## F$_{4}$O$_{4}$Pt$_{3}$ [C2/m, monoclinic]
r²SCAN+D4 results
density: 8.89 g/cc
energy relative to competing phases: 62 meV/atom